DFT results

rev-vdW-DF2 predicts that CH3C(O)2CHC(CH2)O* + O* → CH3C(O)2CHC(CH)O* + OH* on Rh(100) has a dTS(C-H), breaking bond of 1.50 Å, a H-O bond length in the transition state (forming bond) of 1.16 Å, a ν_imag of the transition state (magnitude, slab frozen) of 1197 cm⁻¹, a net charge on the adsorbate at the saddle point (Bader partitioning) of -1.90 e and a zero-point energy correction to the forward activation energy of -0.15 eV.
PBEsol gives polar o-HfO2 co-doped on the cation sublattice with Sc (6.25%) and V (6.25%) (fully relaxed, one Hf28Sc2V2O64 SQS, uniform switching through the tetragonal P4_2/nmc structure) (remark: not checked against measurements; the tetragonal structure is distorted) a ΔEsw (switching barrier) of 33.5 meV per formula unit, a reaction energy of polarization switching, E_final − E_initial, without dopant rearrangement of -0.4 meV per formula unit and a spontaneous polarization Ps (half the switched charge along c) of 46.0 μC cm⁻².
LAK ΔSCF on r²SCAN geometries gives an N atom (bonded to 4 Ta at 2.03 to 2.38 Å and 1 La at 2.51 Å; bonded to the added La; in the electrode's outer plane) at La on Ta's site (0.8 Å outside the electrode's outer plane) in a stack of amorphous Al2O3 between TaN(001) electrodes with 4.8 more O per nm² (remark: atoms' shifts narrowly missed their lab check; one small model of the interface; the stack has a lower, rebuilt form; includes a wider rearrangement of the stack; atoms move off their sites) a Fermi-level-referenced N 1s binding energy (calibrated with one measured line) of 396.89 eV and a N 1s BE shift vs. the mean BE inside the defect-free electrode of -1.21 eV.
LAK on r²SCAN geometries predicts that an In atom (bonded to 6 O; 3.81 Å from the defect) at interstitial H (charge -1; as H on metal; nearest metals In at 1.9 Å, In at 1.9 Å, In at 3.1 Å, In at 3.3 Å and Zn at 3.4 Å) in amorphous indium zinc oxide with an atomic In:Zn ratio of 5:1 (remark: such values missed their lab check, which had only other elements; a learned potential made the glass; usually not the lowest form at this charge) has a nuclear quadrupole interaction constant C_Q(¹¹⁵In) of 216 MHz.
PBE0-D3(BJ)//ωB97X-D3(BJ) predicts that the entrance-channel complex of the gas-phase ReF6 + Al(C2H5)3 → Re(C2H5)F5 + Al(C2H5)2F exchange reaction (total electron spin 1/2) (remark: not checked against measurements; strong spin-orbit coupling is left out) has a H_rel (298 K, separated reactants as zero) of -34.1 kJ/mol.
PBEsol on HSE06 geometries predicts that O on P's site next to a vacancy of Ga in zinc-blende GaP in F-43m (charge 0, spin 1, about C3v symmetry, nucleus: P with 3 Ga at 2.34 to 2.36 Å, with the most spin, mean of 3 alike) (remark: the isotropic part lacks core polarization; in a test radical the isotropic part was over 25% off the all-electron value) has an isotropic hfcc a(³¹P) of 197 MHz and a dipolar ³¹P hyperfine coupling T (A∥ = A_iso + 2T) of 58.7 MHz.
rev-vdW-DF2 predicts that adsorbed SiH3N(CH3)2 on the Ni/Si-terminated (111) surface of NiSi at a cyclopentadienyl precoverage of 1.9 nm⁻² (1.54 nm² surface supercell) (remark: this method missed its lab check on clean surfaces; an adsorbed state may be short-lived; it may split as it lands; the clean surface's cell may differ in width) has an adsorption energy relative to that on the clean surface (positive = destabilized) of 0.48 eV.
r2SCAN predicts that aluminum vacancy near the interface of (0001)-oriented Al0.25Ga0.75N with Al2O3 (in Al0.25Ga0.75N, 3.4 Å from interface 1 (Al0.25Ga0.75N (0001), Ga face, against Al2O3), 4 N neighbours) (remark: one site in one model; one charge is only metastable; the defect moves or rebonds away from this site; a broken-symmetry spin state; the same calculation in HSE06 missed its lab check) has an E(+2/+1) − EV, with EV of Al0.25Ga0.75N of -0.18 eV.
r2SCAN predicts that niobium trialuminide (NbAl3) in #139 (D0₂₂, ideal shear in the (001)[110] system, relaxed (other stresses zero)) (remark: past the first instability in r2SCAN) has a shortest interatomic distance d(Nb–Al) at the highest stress for pairs that were neighbours before straining of 2.71 Å, a longest Nb-Al distance at maximum stress among pairs that are neighbours in the undeformed lattice of 3.24 Å, a shortest interatomic distance d(Al–Al) at the highest stress for pairs that were neighbours before straining of 2.64 Å and a length of the longest original Al–Al bond at the stress maximum of 3.21 Å.
LDA predicts that wurtzite-structure GaN with 33.3% of its cation sites occupied by Gd (Ga32Gd16N48 SQS (one configuration), (0001) film strained biaxially by +1%, homogeneous +P to -P or reverse switching through the layered hexagonal structure) (remark: the same calculation in r2SCAN+rVV10 missed its lab check; real films switch at far lower fields) has a theoretical intrinsic coercivity from the steepest slope of the polarization-reversal path, forward of 27.6 MV/cm and a backward-switching intrinsic Ec, from the steepest gradient of the energy–polarization path of 28.1 MV/cm.
r²SCAN ΔSCF on r²SCAN+rVV10 geometries gives an O atom (in C2H7GaNO; bonded to H and Ga) of the adsorbed product of the step O-Ga(NMe2)2* + H2O → O-Ga(NMe2)(OH)* + HNMe2 (earlier: Ga(NMe2)3 monomer binds at O-H and loses NMe2 as HNMe2) on hydroxylated wurtzite ZnO(0001), with 5.6 bridging OH per nm² (coverage 0.92 per nm²) (remark: its lab check passed, but had no case like this; the slab has an unscreened polarization field; the product may have lower forms) a final-state term of ΔEB(O 1s) relative to the substrate peak of 1.76 eV.
r²SCAN on HSE06 geometries predicts that the vacancy-fluorine pair (V_O–F_O) in hexagonal lanthanum oxide in #164 (charge -1, spin 1, on the O site with 6 La at a mean 2.73 Å and the O site with 4 La at a mean 2.39 Å, about Cs symmetry, nucleus: La with 6 O at 2.38 to 2.85 Å, 3.68 Å from the atom with the most spin) has a site spin magnetisation (Voronoi-cell integration) of 0.093 electrons.
HSE06 predicts that a substitutional bismuth impurity at the scandium site (Bi_Sc) in ordered Sc0.125Al0.875N in #8 (ordered alloy) has a distance between Bi and its nearest neighbor N in the -1 charge state of 2.20 Å, a distance of the Bi atom from the lattice site, charge -1 of 0.32 Å, a distance between Bi and its nearest neighbor N in the -2 charge state of 2.23 Å and a distance of the Bi atom from the lattice site, charge -2 of 0.44 Å.
HISS gives a threefold-coordinated N with a dangling bond (bonded to three Ga) near the Si3N4/GaN(1-100) interface (0.8 angstroms inside the GaN from interface 1) (remark: one site in one model; shallow levels aren't counted; the carrier is trapped on other atoms nearby) a q(EF = E_VBM), GaN of 1 e and a q (EF at GaN CBM) of -1 e.
r²SCAN+rVV10 gives the band of the O-H stretch of hydrogen-bonded OH bonded to two Al (the 4th highest in wavenumber of 4 such; one mode per cell) at the reacting site after the step O-H* + (O)2HfCl2* → (O)3HfCl* + HCl (earlier: HfCl4 binds at O-H and loses Cl as HCl, then the grafted group loses Cl as HCl to another O-H) on α-Al2O3(0001) (hydroxylated, bridging OH: 15.3 nm⁻²) (1.4 nm² supercell) (remark: the product may have lower forms) an average length of the bonds undergoing the stretching vibration of 0.968 Å, a Cartesian interatomic force constant along the bond of 45.3 eV/Å² and a length of the H···O hydrogen bond of 1.92 Å.
r²SCAN on HSE06 geometries predicts that Os on Hf's site in monoclinic HfO2 in P21/c (charge -1, spin 1/2, about C1 symmetry, nucleus: O with 1 Os at 2.01 Å and 2 Hf at 2.03 to 2.07 Å, 2.01 Å from the atom with the most spin) has a quadrupolar coupling constant χ of oxygen-17 of -3.33 MHz and a site spin magnetisation (Voronoi-cell integration) of 0.034 electrons.
r2SCAN gives argon diffusing interstitially in c-boron nitride (path: the lowest for long-range travel, charge 0) (remark: a rival form or path lies close; not checked against measurements) a ΔVm (> 0 if the migration barrier rises under compression) of 0.8 Å^3, a biaxial strain sensitivity of the activation energy for migration, (001) plane, tension positive, signed minimum over orientations of -145 meV/%, a strain derivative of the migration barrier for biaxial strain in the (001) plane (tensile positive), maximum over orientations of 27 meV/%, a min. dE_m/dε over orientations (uniaxial stress ∥ [110], tensile ε > 0) of -203 meV/% and a maximum strain derivative of the migration barrier over orientations, uniaxial stress along [110] (tensile strain positive) of 230 meV/%.
HSE06 on r²SCAN geometries gives a Ga atom (bonded to 4 O; 2.33 Å from the defect) at an O vacancy with two H 4.0 and 5.8 Å away (charge +2; as one H on metal and a hydroxyl; the missing O was bonded to 3 Ga; the metals nearest to the vacant site are Ga at 2.1 Å, Ga at 2.2 Å, Ga at 2.6 Å, Ga at 2.8 Å and Ga at 3.0 Å) in amorphous indium gallium oxide with an atomic In:Ga ratio of 1:5 (remark: such values missed their lab check; a learned potential made the glass; includes a lasting rearrangement of the glass) a NQCC C_Q for Ga-71 of 27.7 MHz.
PBEsol on r²SCAN geometries predicts that a single interstitial Be atom in a-W36Si14N50 (largest interstitial voids as initial sites, relaxed, arithmetic mean over sites) (remark: the same calculation in r2SCAN missed its lab check; a learned potential made the glass; single hops understate the barrier to diffusion) has a lowest single-hop migration barrier of 0.73 eV and a dissolution energy at the saddle point of the lowest-barrier hop, relative to bulk Be of -0.12 eV.
HSE06 predicts that Nb on Hf's site near the interface of monoclinic HfO2(001) on amorphous SiO2 (d = 1.0 Å from interface 2 into the monoclinic HfO2 layer, site with 7 O nearest neighbours) (remark: one site in one model; this method missed its lab check) has a defect level (+1/0) measured from the valence band edge of monoclinic HfO2 of 4.13 eV, a (+1/0) charge-state transition energy measured downward from the bottom of the monoclinic HfO2 conduction band of 1.55 eV, a (+1/0) charge transition level above the VBM of amorphous SiO2 of 4.74 eV, a CTL (+1/0) depth below the a-SiO2 CBM of 2.73 eV, a defect level (0/-1) measured from the valence band edge of monoclinic HfO2 of 5.13 eV and a (0/-1) charge-state transition energy measured downward from the bottom of the monoclinic HfO2 conduction band of 0.56 eV.
optB88-vdW on rev-vdW-DF2 geometries gives an ordered monolayer of the carboxylic acid C12H24O3 (R-COOH → RCOO* + ½ H2, R = 11-hydroxyundecyl) on adsorbate-free RuAl(110) (coverage 5.32 molecules nm⁻², 2 per surface cell) (remark: not checked against measurements; r2SCAN+rVV10's magnetism here may be an artefact) an energy change per molecule on reaction of the gas with the uncoated surface (negative if energy is released) of -2.98 eV.
r²SCAN+rVV10//rev-vdW-DF2 gives the reaction Ni(CH2CHCH2)Cp(g) + 3/2 Si2H6(g) → NiSi2(s) + CpH(g) + SiH3CH2CHCH2(g) + 5/2 H2(g) (remark: this method missed its lab check, putting depositions too far uphill) an electronic contribution to the reaction energy of -2.36 eV, a ΔrG at 200 °C, pi = 1 bar for every gas of -3.41 eV, a ΔrG at 300 °C, pi = 1 bar for every gas of -3.62 eV and a ΔrG at 400 °C, pi = 1 bar for every gas of -3.83 eV.
r2SCAN gives Be-Zr codoped zincblende GaN with 4.17% and 4.17% of the cations replaced, respectively (σ = 0, single SQS configuration, Ga44Be2Zr2N48) (remark: the same calculation in HSE06 missed its lab check) a calculated Eg (counting any defect levels) of 2.2 eV.
r²SCAN+rVV10 on rescaled rev-vdW-DF2 geometries gives subsurface interstitial H under the Mo/Si-terminated tetragonal MoSi2(110) surface (1.9 H atoms/nm², most stable site up to 2.15 Å deep) (remark: the same calculation in rev-vdW-DF2 missed its lab check on pure metals) a H solution energy relative to half a gas-phase H2 molecule (negative if exothermic) of 0.88 eV and a ΔE relative to on-surface H of 1.18 eV.